Calculations on ZnAg5Cs5As4 [P2_1/m, no. 11] with r2SCAN+rVV10 yield a calculated density of 5.05 g/cm3, an energy relative to competing phases of 37 meV/atom and a cohesive energy of 2.64 eV per atom.
With DFT (r2SCAN), we obtain for WNbGaO6 [Cmmm, no. 65] a calculated density of 7.49 g/cm3, an energy relative to competing phases of 48 meV/atom and a cohesive energy of 6.17 eV per atom.
Calculations on VRuYO6 [P-1, no. 2] with r2SCAN+rVV10 yield a calculated density of 5.51 g/cm3, an energy relative to competing phases of 49 meV/atom, a cohesive energy of 6.26 eV per atom and a DOS at the Fermi level of 0.15 per eV per atom.
With DFT (r2SCAN), we obtain for AlIr2Mn2 [I4/mmm, no. 139] a calculated density of 12.45 g/cm3, a cohesive energy of 5.50 eV per atom and a DOS at the Fermi level of 0.24 per eV per atom.